We ran optB88-vdW//rev-vdW-DF2 on the decomposition of surface-bound MoH(CO) to surface-bound Mo(CO) and hydrogen adatom on Mo(110) (remark: the same calculation in rev-vdW-DF2 missed its lab check) and found that its forward barrier E_a,fwd, referenced to the adsorbed reactant is 0.46 eV. We ran r2SCAN-D4/SMD//B3LYP-D4 on the aqueous cleavage of the B-O bond of B(OH)F-OSi(OH)3 (a cluster model of borosilicate glass) by OH⁻ (3 further explicit waters, etchant at 1 mol/L, associative path) (remark: this method missed its lab check) and found that its Gibbs free energy barrier at 25 °C (largest rise from the reactants or any preceding minimum) is 59.1 kJ/mol and its log10 of the per-bond transition state theory rate in s⁻¹ at 25 °C in 1 M etchant is 2.4. We ran HSE06-D3(BJ) on r2SCAN+rVV10 geometries on antiparallel (AP) bilayer PtSe2 at 50% of the sliding displacement from AbC/AcB to AbC/BaC (under +4% biaxial strain, stacking listed bottom to top, anions in uppercase) (remark: not checked against measurements; sensitive to the layer spacing, which this method didn't relax) and found that its total energy minus that of the AbC AcB-stacked structure is 50.19 meV per unit cell. When an O atom (neighbours In at 2.13 Å (which has 5 O), In at 2.16 Å (5 O), Ga at 2.20 Å (5 O), In at 2.33 Å (5 O); 2.44 Å from the defect) at an O vacancy (charge +2; the missing O was bonded to 4 In; nearest metals In at 2.1 Å, In at 2.5 Å, In at 2.6 Å, In at 2.7 Å and Zn at 3.6 Å) in amorphous indium gallium zinc oxide with an atomic ratio of In:Ga:Zn = 2:1:1 (broadening = 1 eV, energy calibrated to expt. ZnO peak) is calculated with r2SCAN with half a core hole (remark: such values missed their lab check; a learned potential made the glass), the O K-edge XANES onset energy at σ = 0.25 Mb is 530.94 eV, the centre of gravity of the oxygen K-edge X-ray absorption spectrum over 528–548 eV is 538.24 eV, the energy of the 1st of 3 peaks in the oxygen K-edge X-ray absorption spectrum is 532.8 eV, the hν at the 2nd of 3 O K-edge absorption maxima is 535.9 eV and the O K-edge XANES peak position (peak 3 of 3) is 540.3 eV. When a V_O filled by two H in amorphous In-Zn-O, In:Zn = 1:2 (mean of the values at the individual sites) is calculated with HSE06 + transition-state theory with r2SCAN prefactors (remark: a learned potential made the glass; not checked against measurements; a larger cell would probably lower r2SCAN's barrier at some sites), the log10 hop frequency per second over the lowest barrier taking two H bonded to metals to one H bonded to a metal plus a hydroxyl, charge 0, 100 °C is -1.2, the log10 hop frequency per second over the lowest barrier taking two H bonded to metals to one H bonded to a metal plus a hydroxyl, charge 0, 250 °C is 2.8 and the log10 hop frequency per second over the lowest barrier taking two H bonded to metals to one H bonded to a metal plus a hydroxyl, charge 0, 400 °C is 5.1. When the reaction Al(acac)(CH3)* → Al(acac)* + CH3* on Rh(211) (acac: acetylacetonate) is calculated with r2SCAN+rVV10//rev-vdW-DF2 (remark: the same calculation in rev-vdW-DF2 missed its lab check; the slab's lower magnetic state isn't used), the forward barrier E_a,fwd, referenced to the adsorbed reactant is 0.10 eV. We ran ωB97X-D3(BJ) on an intermediate complex in the ligand exchange MoO2Cl2 + BH3 → MoH(O)2Cl + BH2Cl in the gas phase (singlet, with both the reactant and the product bonds) and found that its relative entropy at 298 K and 1 bar (vs. separated reactants) is -138.3 J/(mol K), its length of the extra molybdenum-boron bond connecting the two reaction partners is 2.64 Å, its order of the additional molybdenum-boron bond between the two reacting species from Mayer analysis is 0.21 and its Hirshfeld charge of the first reactant fragment is 0.15 e. When Ta_i in β-trisilicon tetranitride (charge +3, spin 1, about S6 symmetry, nucleus: Si with 4 N at 1.69 to 1.78 Å, 2.86 Å from the atom with the most spin, mean of 6 alike) is calculated with DFT-HSE06, the net unpaired spin inside the atomic Voronoi polyhedron is 0.017 electrons, the site-projected net spin of s character (PAW sphere) is 0.001 electrons and the d contribution to the site's PAW-sphere spin magnetisation is 0.004 electrons. We ran rev-vdW-DF2 on the elementary step SiI3* + * → SiI2* + I* on tetragonal WSi2(112) with Si termination (remark: this method missed its lab check) and found that its forward barrier E_a,fwd, referenced to the adsorbed reactant is 0.29 eV. When solid Al(C11H20N2)(Me)3 (C11H20N2 has SMILES CC(C)(C)n1[c-][n+](C(C)(C)C)cc1) (molecular crystal, SG P21/c, 4 f.u./primitive cell) is calculated with rev-vdW-DF2, the mass density is 1.086 g/cm3 and the unique-axis cell parameter is 14.720 Å. When the band of the Si-H stretch of SiH3 bonded to Si (one mode per cell) at the reacting site before the step SiH3* → SiH* + H2(g) (at two bonded surface atoms (Si-SiH3 and Si-H)) on otherwise H-covered Si(110) (1.3 nm² cell) is calculated with DFT-PBEsol (remark: not checked against measurements), the integrated IR absorption intensity per cell, polarised along the surface normal is 0.0 km/mol. When a vacancy of Ga next to interstitial H in wurtzite GaN (space group P63mc) (charge +1, spin 3/2, about Cs symmetry, nucleus: Ga with 4 N at 1.93 to 1.94 Å, 1.94 Å from the atom with the most spin, mean of 2 alike, the lower in isotropic coupling's size of 2 such) is calculated with r2SCAN on HSE06 geometries (remark: a state with opposed spins is lower; the ground state is unsure; the isotropic part lacks core polarization; in a test radical the isotropic part was over 25% off the all-electron value), the Fermi contact term for ⁶⁹Ga is -36.7 MHz and the ⁶⁹Ga anisotropic hyperfine parameter b (A∥ = a + 2b) is -0.32 MHz. When an O atom (bonded to 1 In, 1 Ga and 1 Zn at 1.81 to 2.09 Å) in low-density amorphous structure of InGaZnO4 at 5.24 grams per cubic centimetre (pristine, quenched model 7) is calculated with DFT-r2SCAN (remark: such values missed their lab check; a learned potential made the glass), the C_Q(¹⁷O) is 5.14 MHz and the asymmetry parameter of the nuclear quadrupole interaction is 0.27. We ran DFT-HSE06 on one added water molecule (whole or as two hydroxyls) in amorphous In-Zn oxide (In:Zn = 1:5) (at a site beside a void where it rests at charge 0 as two hydroxyls, with O bonded to Zn at 2.05 Å, Zn at 2.06 Å, Zn at 2.21 Å, and O bonded to Zn at 1.95 Å, Zn at 2.01 Å, Zn at 2.05 Å) (remark: a learned potential made the glass; not checked against measurements, and a related check on crystals missed; one site in one model; includes a lasting rearrangement of the glass) and found that its relative energy of the two-OH form (intact molecule taken as zero) is -0.74 eV. When the reaction O-H* + butanal → O-(butanal·H)* on amorphous SiO2 with 4.1 OH per 100 Å² of surface (cell footprint 1.45 nm²) is calculated with ωB97M-V//r2SCAN+rVV10 (remark: not checked against measurements; one patch of a glass that a learned potential made; the slab has a lower form), the adsorbed-product state energy with respect to the isolated reactants is -0.76 eV. When (3-aminopropyl)triethoxysilane adsorbed on clean TiN(100) (cell footprint 1.16 nm²) is calculated with optB88-vdW//r2SCAN+rVV10 (remark: not checked against measurements; crowded by its periodic images), the non-dissociative adsorption energy (negative if bound) is -2.80 eV. When a 5-layer stack of MoS2 in AbA BcB CaC AbA BaB stacking (anion positions in capital letters, lowest atomic plane first) is calculated with rev-vdW-DF2 with spin-orbit coupling (remark: not checked against measurements), the E_CBM(0.56 Γ→K) − E_vac (top side) is -4.691 eV, the layer 1 contribution to the CBM (layers counted from the bottom) is 30 %, the layer 2 contribution to the CBM (layers counted from the bottom) is 39 %, the layer 3 contribution to the CBM (layers counted from the bottom) is 22 %, the layer 4 contribution to the CBM (layers counted from the bottom) is 7 % and the layer 5 contribution to the CBM (layers counted from the bottom) is 2 %. We ran r2SCAN+rVV10//rev-vdW-DF2 on surface decomposition of CH3CHCH* to CH2CHCH* + H* on the Al termination of RuAl(100) (remark: not checked against measurements) and found that its energy of reaction with all species adsorbed separately is 0.31 eV. We ran ωB97M-V//ωB97X-D3(BJ) on the S⁻ + Sb channel in DEA to gaseous SbS (remark: not checked against measurements) and found that its thermodynamic threshold (T = 0 K) is 1.48 eV. When the reaction SiMe3(NMe2) → SiMe3* + NMe2* (dissociative adsorption) on bare rutile TiO2(110) (1.15 nm² cell) is calculated with r2SCAN+rVV10 (remark: this method missed its lab check on barriers; sensitive to the slab's thickness), the activation energy from the adsorbed state is 1.02 eV, the TS energy vs. separated reactants is -0.16 eV, the barrier for the reverse reaction is 1.87 eV and the overall energy barrier (largest rise from any state to a later one) is 1.02 eV. When the dissociative attachment process e + IrO2H2 → H⁻ + IrO2H in the gas phase is calculated with PBE0-D3(BJ)//ωB97X-D3(BJ) (remark: not checked against measurements), the thermodynamic threshold (T = 0 K) is 1.31 eV. We ran optB88-vdW//rev-vdW-DF2 on the (111) facet of NiSi, Ni/Si-terminated, with adsorbed CHC (1.16 nm² of surface per periodic cell) (remark: not checked against measurements; the surface itself rearranges; lies above a mixture of thinner and denser layers in rev-vdW-DF2) and found that its mean formation energy per adsorbate at 7.8 per nm², against CH4(g) and H2(g) is 3.43 eV. When wurtzite GaN with Zn on 6.25% of the cation sites and W on 2.08% of the cation sites (stress-free, one quasi-random Ga44Zn3WN48 cell, single domain) is calculated with DFT (LDA) (remark: not checked against measurements), the elastic modulus C11 is 351 GPa, the elastic modulus C12 is 137 GPa, the elastic modulus C13 is 101 GPa, the elastic modulus C33 is 379 GPa and the elastic modulus C44 is 90 GPa. When H2O adsorbed on a full inhibitor layer of aniline (bound by aniline + OH* → C6H6N* + H2O; 2.3 per nm²) on hydroxylated (-111) surface of monoclinic ZrO2, with 4.5 bridging OH groups per nm² (cell footprint 1.33 nm²) is calculated with transition-state theory on rev-vdW-DF2//r2SCAN+rVV10 (remark: r2SCAN+rVV10 missed its lab check on layers' densities and losses), the Arrhenius E_a for molecular desorption at 250 °C is 0.71 eV, the lg(k_des/s⁻¹), molecular desorption, T = 150 °C is 7.8, the lg(k_des/s⁻¹), molecular desorption, T = 250 °C is 9.4, the lg(k_des/s⁻¹), molecular desorption, T = 350 °C is 10.5 and the lg(k_des/s⁻¹), molecular desorption, T = 450 °C is 11.2.